Task: estimate the LDA result for Cl substituting for S (next to 3 Cu and 1 Ga) in CuGaS2 (space group Cm) (under -1% of biaxial strain in the (10-10) plane, 1 in 16).
Answer: density of states within about 0.4 eV of the Fermi level 0.159 states/eV per atom

Q: What does vdW-DF2 give for an Ag-for-Pd substitution in CsCl-type LiPd (space group Pm-3m) (1 out of 16)?
A: The density of states within about 0.4 eV of the Fermi level is 0.254 states/eV per atom.

Task: estimate the PBEsol result for a neutral Zr-on-Hg antisite in Zr4CuHg (space group P4/mmm) (24-atom cell).
Answer: density of states within about 0.4 eV of the Fermi level 0.927 states/eV per atom

Q: What does PBE give for FeLi2Te2 (space group P-4m2) (remark: not the ground state; doubtful)?
A: The density of states within about 0.4 eV of the Fermi level is 0.682 states/eV per atom and the spin polarisation near the Fermi level is -83.61 %.

Task: estimate the LDA result for a neutral Ti interstitial in 1T-TiS2 (space group P-3m1) (under +1.5% of biaxial strain in the (0001) plane, 27-atom cell) (remark: doubtful).
Answer: density of states within about 0.4 eV of the Fermi level 0.462 states/eV per atom

Q: What does LDA (VWN) give for a Sn-for-Al substitution (site 3 of 7) in ordered Ta0.5Nb0.5Al3 (space group C2/m) (8.33% Sn-doped)?
A: The density of states within about 0.4 eV of the Fermi level is 0.251 states/eV per atom.

Q: What does PBE give for a Ru-for-Co substitution in B2 CoFe (space group Pm-3m) (6.25% Ru-doped) (remark: doubtful)?
A: The density of states within about 0.4 eV of the Fermi level is 0.723 states/eV per atom and the spin polarisation near the Fermi level is -49.17 %.

Q: What does LDA give for orthorhombic CMo2?
A: The density of states within about 0.4 eV of the Fermi level is 0.557 states/eV per atom.

Task: estimate the PW91 result for a P-for-Te substitution (next to 1 Hf and 2 Pt) in a sheet of HfPtSe3Te (16.7% P-doped).
Answer: density of states within about 0.4 eV of the Fermi level 0.165 states/eV per atom

Q: What does PBE give for CdHg2S3SnTe (space group I4/mmm) (remark: doubtful)?
A: The density of states within about 0.4 eV of the Fermi level is 0.254 states/eV per atom.

Task: estimate the r2SCAN result for SnCuO2 (space group P4mm) (remark: doubtful).
Answer: density of states within about 0.4 eV of the Fermi level 0.343 states/eV per atom

Task: estimate the r2SCAN result for CoFeNiPd (space group Pm).
Answer: density of states within about 0.4 eV of the Fermi level 0.664 states/eV per atom, spin polarisation near the Fermi level -60.13 % and largest spin moment on one atom 3.020 μB

Q: What does r2SCAN give for a Sb-for-Sn substitution (site 1 of 2) in epsilon-AuSn2 (1 out of 16) (remark: doubtful: the average over energy may be far from the value at the Fermi level itself, and can even change the other way)?
A: The density of states within about 0.4 eV of the Fermi level is 0.305 states/eV per atom.

Q: What does LDA give for neutral Se on the S site (next to 2 Hf and 1 Ti) in HfS2Se2Ti (space group Pm) (24 atoms per supercell) (remark: doubtful)?
A: The density of states within about 0.4 eV of the Fermi level is 0.206 states/eV per atom.

Q: What does LDA give for a Se-for-Cl substitution in Cl2Sb2WZr (space group P-6m2) (25% Se-doped)?
A: The density of states within about 0.4 eV of the Fermi level is 0.592 states/eV per atom.

Task: estimate the PBE+SOC result for GaSe (space group P6_3/mmc).
Answer: density of states within about 0.4 eV of the Fermi level 0.301 states/eV per atom

Q: What does r2SCAN give for a Zn-for-Au substitution (next to 4 Au, 4 Mo and 4 Pt) in Au3Mo2Pt3 (space group P4mm) (16.7% Zn-doped)?
A: The density of states within about 0.4 eV of the Fermi level is 1.373 states/eV per atom.

Q: What does r2SCAN give for a neutral Si vacancy (site 2 of 4) in ordered W0.25Mo0.75Si2 (space group C2/m) (36 atoms per supercell)?
A: The density of states within about 0.4 eV of the Fermi level is 0.304 states/eV per atom.

Task: estimate the PBEsol result for Cd3ZnO4 (space group Pmmm).
Answer: density of states within about 0.4 eV of the Fermi level 0.041 states/eV per atom

Task: estimate the r2SCAN result for a Ta-for-vanadium substitution in FeRu2V (space group Fm-3m) (25% Ta-doped).
Answer: density of states within about 0.4 eV of the Fermi level 0.500 states/eV per atom, spin polarisation near the Fermi level -20.82 %, net spin moment of the cell 18.75 μB and largest spin moment on one atom 3.330 μB

Q: What does rSCAN give for CNV2 (space group P4/mmm)?
A: The density of states within about 0.4 eV of the Fermi level is 0.639 states/eV per atom.

Q: What does PW91 give for BaSrTe6Ti2 (space group P-6m2)?
A: The density of states within about 0.4 eV of the Fermi level is 0.501 states/eV per atom.

Task: estimate the PBE result for tetragonal Si2W (space group I4/mmm).
Answer: density of states within about 0.4 eV of the Fermi level 0.137 states/eV per atom

Task: estimate the PBE+D3(BJ) result for MoSTe3V (space group P3m1).
Answer: density of states within about 0.4 eV of the Fermi level 0.476 states/eV per atom, spin polarisation near the Fermi level -23.33 % and largest spin moment on one atom 0.673 μB

Task: estimate the LDA result for a Sb-for-Si substitution (site 3 of 3) in C4MoSi3 (space group P3m1) (1 out of 12).
Answer: density of states within about 0.4 eV of the Fermi level 0.329 states/eV per atom

Q: What does PBE give for a Sn-for-Ti substitution (site 1 of 2) in ordered Zr0.4Ti0.6N (space group C2/m) (1 out of 9)?
A: The density of states within about 0.4 eV of the Fermi level is 0.407 states/eV per atom.

Task: estimate the PBEsol result for MgPPd5 (space group P4/mmm) (remark: doubtful).
Answer: density of states within about 0.4 eV of the Fermi level 0.325 states/eV per atom

Task: estimate the PBE result for a P-for-Si substitution (site 2 of 5) in Pb3Si5 (space group Pmm2) (1 out of 20).
Answer: density of states within about 0.4 eV of the Fermi level 0.336 states/eV per atom

Q: What does LDA give for Se substituting for As in InGa2AsSb2 (space group P3m1) (1 in 4)?
A: The density of states within about 0.4 eV of the Fermi level is 0.137 states/eV per atom.

Q: What does optB88-vdW give for MoTa (space group Cmmm)?
A: The density of states within about 0.4 eV of the Fermi level is 0.715 states/eV per atom.

Task: estimate the MS2 result for a Zn-for-Al substitution in beta-AlLi (space group Fd-3m) (12.5% Zn-doped) (remark: doubtful).
Answer: density of states within about 0.4 eV of the Fermi level 0.155 states/eV per atom

Task: estimate the optB88-vdW result for N substituting for S (site 3 of 3) in TaWS3Te (space group P3m1) (8.33% N).
Answer: density of states within about 0.4 eV of the Fermi level 0.407 states/eV per atom